{"formula": "bare cubic TaN(100), distorted", "case": "reaction [C4H9O3P]H* + MoCl5 → [C4H9O3P]MoCl4* + HCl at a full inhibitor layer of butylphosphonic acid (bound by BuPO3H2 → PC4H10O3* + ½ H2; 5.2 per nm²), 1.54 nm² cell", "xc": "optB88-vdW//r2SCAN+rVV10", "remark": "not checked against measurements; the ideal slab's distortion is peculiar to this cell", "apparent activation energy relative to the separated reactants [eV]": 0.93, "reaction energy from the separated reactants to the adsorbed products [eV]": 0.92, "net reaction energy with reactants and products at infinite separation [eV]": 0.09}
{"formula": "bare NiSi(010), in the setting Pnma, whose b is the shortest axis", "case": "reaction Mo(CO)6 → MoC5O5* + CO*, 1.13 nm² cell, gas at 10 Pa", "xc": "transition-state theory on optB88-vdW//r2SCAN+rVV10", "remark": "r2SCAN+rVV10 missed its lab check on sticking probabilities; the slab has a lower form", "E_a(from adsorbed state, 250 °C) in the Arrhenius rate law [eV]": 0.88, "log10 of the forward rate constant from the adsorbed state (s⁻¹) at 250 °C": 6.4, "log10 of the back-reaction rate constant in s⁻¹ at 250 °C": -1.9, "log₁₀ of the forward reaction rate per surface site (s⁻¹) at 250 °C, back reaction ignored": 0.8}